RPBE ΔSCF on r2SCAN+rVV10 geometries predicts that a surface Ru atom (bonded to H, 6 Al and 4 Ru, and to C and Hf of the adsorbate; 0.2 Å above the adsorbate-free surface's top heavy atom) beside reacted HfCp(NMe2)3 (split into C11H22HfN3 (on Al and Ru) and H (on Ru)) on bare RuAl(110) (coverage 1.00 per nm²) (remark: its lab check passed, but had no case like this; its calibration, in a metal, may not carry over; other products may be lower) has a Ru 3d5/2 core-level binding energy relative to E_F (calibrated against one experimental peak) of 279.39 eV.